First-principles data

SrBiCuSe₃ in P2₁/m, neutral missing Cu atom (v_Cu), Cu-rich; r2SCAN+rVV10; unrelaxed formation energy 0.39 eV